{"formula": "polar Pca2_1 HfO₂(111) slab between the (0001) faces of two ruthenium electrodes shorted together", "case": "6 cation planes thick, hcp Ru strained to fit the film, abrupt single-domain model, polarization counted from cubic fluorite, with 1/2 H added for each outermost cation at its top interface, polarized away from the top interface", "xc": "LDA on r²SCAN+rVV10 geometries", "remark": "not checked against measurements", "out-of-plane electric field E_z inside the film (negative if antiparallel to P) [MV/cm]": 0.6}
{"formula": "2H-moly disulfide", "case": "C-C pair (C_S–C_S), 2H polytype, at the measured lattice, charge -1, D3h symmetry, atom: the other of the defect's two C, with 1 C and 3 Mo as neighbours", "xc": "r2SCAN", "on-site force constant along the stiffest axis (all other atoms fixed) [eV/Å²]": 18.9, "on-site force constant along the intermediate principal axis (all other atoms fixed) [eV/Å²]": 18.6, "smallest eigenvalue of the on-site force-constant matrix with all other atoms held fixed [eV/Å²]": 15.0}
{"formula": "In-Ga-Zn oxide (amorphous, 3:1:2 metal atomic ratio)", "case": "O atom (of a hydroxyl; neighbours Ga at 1.86 Å (which has 5 O), In at 2.11 Å (6 O); H at 1.015 Å; 1.01 Å from the defect) at interstitial H (charge +1; as a hydroxyl; nearest metals Ga at 2.3 Å, In at 2.7 Å, In at 2.7 Å, In at 2.9 Å and In at 2.9 Å)", "xc": "LAK on r²SCAN geometries", "remark": "such values missed their lab check; a learned potential made the glass; includes a lasting rearrangement of the glass", "¹⁷O C_Q [MHz]": 5.64, "electric-field-gradient (EFG) asymmetry η": 0.59}
{"formula": "O₃ on the α-Al₂O₃(0001) facet, hydroxylated with 5.1 terminal and 5.1 bridging OH per nm²", "case": "molecularly adsorbed at 0.73 per nm²", "xc": "RPBE-D3//r²SCAN+rVV10", "remark": "not checked against measurements; a bond of the surface opens", "electronic adsorption energy ΔE_ads, exothermic negative [eV]": -0.13}
{"formula": "an intermediate of the gas-phase ligand exchange Ir(acac)(cod) + Al(CH3)3 → Ir(CH3)(cod) + Al(acac)(CH3)2", "case": "singlet, with both the old and the new bonds; acac: acetylacetonate, cod: 1,5-cyclooctadiene", "xc": "ωB97X-D3(BJ)", "entropy change from the isolated reactants at 298 K and 1 bar [J/(mol K)]": -200.7, "r_Ir–Al (extra reactant–reactant bond) [Å]": 2.58, "Mayer bond order of the extra iridium–aluminum bond connecting the two reactant fragments": 0.37, "sum of Hirshfeld charges on the atoms of the first reactant [e]": 0.15}
{"formula": "cubic rocksalt (B1) ZnO with sodium and gallium substituting 16.7% and 16.7% of the cations, respectively", "case": "0 GPa, Zn₃₂Na₈Ga₈O₄₈ quasirandom supercell, single configuration", "xc": "r²SCAN+rVV10", "mean net Bader charge of Zn [e]": 1.32, "mean net Bader charge of Ga [e]": 1.95, "mean net Bader charge of Na [e]": 0.85, "mean net Bader charge of O [e]": -1.35}
{"formula": "amorphous In-Ga-O with In:Ga = 2:1", "case": "O atom (bonded to 2 In and 1 Ga; 3.90 Å from the defect) at an O vacancy (charge +2; the missing O was bonded to 4 In; nearest metals In at 2.2 Å, In at 2.4 Å, In at 2.6 Å, In at 2.7 Å and In at 3.5 Å)", "xc": "LAK on r²SCAN geometries", "remark": "such values missed their lab check; a learned potential made the glass; the sign means little, as η is near 1", "¹⁷O C_Q [MHz]": 3.62}
{"formula": "amorphous Ga-Zn oxide (Ga:Zn = 1:2)", "case": "O atom (bonded to 2 Ga and 1 Zn at 1.87 to 2.11 Å), defect-free, quenched sample 4", "xc": "LAK on r²SCAN geometries", "remark": "such values missed their lab check; a learned potential made the glass", "¹⁷O C_Q [MHz]": 4.63}
{"formula": "clean monoclinic ZrO₂(1̄11) slab", "case": "F atom (bonded to C; one of 2 alike) of intact adsorbed CHF3, surface coverage 0.75 nm⁻²", "xc": "PBEsol ΔSCF on r²SCAN+rVV10 geometries", "remark": "not checked against measurements", "F 1s core-electron binding energy shift (ΔCEBE) relative to F bound to C in an isolated CHF₃ molecule [eV]": -0.53}
{"formula": "In-Ga-Zn oxide (amorphous, 1:1:2 metal atomic ratio)", "case": "In atom (bonded to 5 O; 3.20 Å from the defect) at interstitial H (charge -1; as a hydroxyl; nearest metals Zn at 2.5 Å, Zn at 2.6 Å, Ga at 2.7 Å, In at 2.9 Å and Zn at 3.0 Å)", "xc": "LAK on r²SCAN geometries", "remark": "such values missed their lab check, which had only other elements; a learned potential made the glass; metals trap two of the electrons, and in HSE06 such forms are almost never as stable as charge +1; includes a lasting rearrangement of the glass", "QCC C_Q for In-115 [MHz]": 199}
{"formula": "hafnium(IV) silicate", "sg": "I4₁/amd", "case": "Cu substitutional on Hf, charge -1, spin 1, about C2v symmetry, nucleus: O with 1 Si at 1.63 Å, 1 Cu at 2.00 Å and 1 Hf at 2.14 Å, 2.0 Å from the atom with the most spin, mean of 2 alike", "xc": "PBEsol on HSE06 geometries", "¹⁷O hyperfine coupling (A_xx + A_yy + A_zz)/3 [MHz]": -23.4, "¹⁷O anisotropic HFCC A_aniso (A∥ = A_iso + 2A_aniso) [MHz]": -18.7, "¹⁷O nuclear quadrupole coupling e²Qq/h [MHz]": 4.99, "site spin magnetisation (Voronoi-cell integration) [electrons]": 0.222}
{"formula": "bare (111)-oriented platinum surface", "case": "ordered monolayer of the phosphonic acid C6H7O3P (R-PO(OH)2 → RPO3H* + ½ H2, R = phenyl)", "xc": "optB88-vdW on rev-vdW-DF2 geometries", "remark": "not checked against measurements; a small difference, which magnifies errors; at one density or more, includes a rearrangement of the surface", "grafting energy per additional molecule between grafting densities of 4.28 and 5.00 nm⁻² (negative = favourable) [eV]": -1.9}
{"formula": "rutile tin(IV) oxide", "sg": "P4₂/mnm", "case": "Al-Sb pair (Al_Sn–Sb_Sn), charge +1, spin 1/2, about C1 symmetry, nucleus: Sn with 6 O at 2.06 to 2.09 Å, 3.67 Å from the atom with the most spin", "xc": "r²SCAN on HSE06 geometries", "remark": "the isotropic part lacks core polarization", "Fermi contact term of the ¹¹⁹Sn hyperfine interaction [MHz]": 40.8, "A_dip(¹¹⁹Sn) (A∥ = A_iso + 2A_dip) [MHz]": -0.41}
{"formula": "In-Ga-Zn oxide (amorphous, 2:3:1 metal atomic ratio)", "case": "O atom (bonded to 2 In and 1 Ga; 3.47 Å from the defect) at interstitial H (charge +1; as a hydroxyl; nearest metals Ga at 2.6 Å, Zn at 2.6 Å, In at 2.7 Å, In at 2.7 Å and In at 2.7 Å)", "xc": "LAK on r²SCAN geometries", "remark": "such values missed their lab check; a learned potential made the glass; the structure isn't a minimum in HSE06; includes a lasting rearrangement of the glass", "¹⁷O C_Q [MHz]": 4.14}
{"formula": "bulk rock salt (Fm-3m) ZnO", "xc": "one-shot HSE06 on r²SCAN+rVV10 orbitals and geometries", "remark": "not checked against measurements", "relative energy (bulk P63mc wurtzite taken as zero) [meV per cation]": 256.7}
{"formula": "amorphous In-Zn oxide (In:Zn = 1:1)", "case": "O atom (bonded to 1 In and 2 Zn at 1.91 to 2.11 Å), defect-free, quenched sample 5", "xc": "r²SCAN with semicore states", "remark": "such values missed their lab check; a learned potential made the glass", "¹⁷O C_Q [MHz]": 4.41}
{"formula": "amorphous InGaZnO₄ with a surface OH density of 6.9 nm⁻²", "case": "band of the Ga-O stretch of OH bonded to Ga (one mode per cell) at the reacting site after the step O-Si(SiCl3)Cl2* + H2O → O-Si(SiCl3)Cl(OH)* + HCl (earlier: Si2Cl6 binds at O-H and loses Cl as HCl; SiCl3 = trichlorosilyl), 1.2 nm² surface cell", "xc": "PBEsol", "remark": "one small patch, and a learned potential made the glass; another conformer than in r2SCAN+rVV10; the product may have lower forms", "average interatomic distance in the bonds that stretch [Å]": 1.849}
{"formula": "Si–Si scission by aqueous NH₄⁺/HF₂⁻ in SiH₂(OH)-SiH₃ (Si cluster model)", "case": "associative route in 1 M pre-associated etchant with 3 extra explicit solvent waters", "xc": "PBE0-D3(BJ)/SMD//B3LYP-D4", "remark": "this method missed its lab check", "ΔG of the reactant complex vs. separated reactants (25 °C) [kJ/mol]": 13.7, "free energy of intermediate 1 (adduct) at 25 °C with respect to the separated reactants [kJ/mol]": 17.5, "Gibbs free energy of TS2 (Si–F bond formation) relative to the separated reactants at 25 °C [kJ/mol]": 70.8, "free energy of intermediate 2 (an adduct) with respect to the isolated reactants at 25 °C [kJ/mol]": 55.8, "ΔG of the third saddle point relative to separated reactants, breaking of the Si-Si bond, 25 °C [kJ/mol]": 78.1, "free-energy change for forming the third intermediate (cleaved bond, new group at the reaction centre) from the separated reactants at 25 °C [kJ/mol]": 53.4}
{"formula": "reaction H2* → 2 H* on Al-terminated γ-TiAl(110) precovered with 13.9 N per nm²", "case": "supercell area of 1.37 nm²", "xc": "RPBE//rev-vdW-DF2", "remark": "the surface itself rearranges; the layer rearranges into a lower form than its reference; an adsorbed state may be short-lived; the layer has a lower arrangement that the search missed; counts from the reactant's rearranged layer; the top may be too high, as its layer is in a higher form than the reactant's; may include a further rebuilding of the surface; a lower path may have been missed", "activation barrier relative to the adsorbed reactant [eV]": 0.15}
{"formula": "amorphous Ga-Zn-O with Ga:Zn = 1:1", "case": "Ga atom (bonded to 5 O; to 4 O without the defect; 3.92 Å from the defect) at interstitial H (charge -1; as a hydroxyl; nearest metals Ga at 2.5 Å, Zn at 2.6 Å, Zn at 2.7 Å, Ga at 2.7 Å and Ga at 3.6 Å)", "xc": "LAK on r²SCAN geometries", "remark": "such values missed their lab check; a learned potential made the glass; metals trap two of the electrons; includes a lasting rearrangement of the glass", "quadrupole interaction constant C_Q of the ⁷¹Ga nucleus [MHz]": 12.8}
{"formula": "PtS₂ monolayer supported on a polar α-In₂Se₃-like Ga₂Te₃ monolayer", "case": "2×2 top layer, 30° interlayer rotation, √3×√3 polar bottom layer strained to fit, its intrinsic dipole pointing away from PtS₂ above its sixfold side", "xc": "r²SCAN+rVV10", "remark": "not checked against measurements", "interlayer adhesion energy [meV/Å²]": 14.60, "van der Waals gap (distance between facing atomic planes) [Å]": 3.470, "ΔV (vacuum above minus vacuum below) [V]": -1.046, "polar-layer-to-PtS₂ electron transfer per unit area [×10¹² cm⁻²]": 5.04}
{"formula": "bare (110)-oriented tantalum surface", "case": "Cl atom (bonded to 3 Ta of the surface; one of 2 alike) of reacted Cl2 (split into 2 × Cl (on Ta)), surface coverage 0.81 nm⁻²", "xc": "RPBE ΔSCF on r²SCAN+rVV10 geometries", "remark": "other products may be lower", "E_B(Cl 2p3/2) (E_F = 0, calibrated to one experimental line) [eV]": 199.74}
{"formula": "reaction Si2H6* → 2 SiH3* on Si-terminated IrSi(011) (axes b < a < c) precovered with 2.5 CH2CHCH2 per nm²", "case": "supercell area of 1.57 nm²", "xc": "harmonic transition-state theory on rev-vdW-DF2", "remark": "this method missed its lab check on clean surfaces' barriers; the path may rise further; only an estimate, as no saddle converged", "log10 of the reverse rate constant in s⁻¹ at 300 °C, per site at unit coverages": -14.5}
{"formula": "near-interfacial oxygen vacancy in the SiO₂/Si(110) system", "case": "2.6 Å into the amorphous SiO2 from interface 1, total charge 0, reaction: Si-Si + H2 → Si-H + H-Si", "xc": "RPBE", "remark": "one path at one site in one model; may include a change elsewhere in the stack; not checked against measurements", "energy of the initial state with respect to the neutral site plus free H₂ [eV]": 0.32, "transition-state energy relative to the isolated neutral site and gas-phase H₂ [eV]": 2.52, "energy of the reaction-path end point relative to the neutral site and H₂ at infinite separation [eV]": -0.06}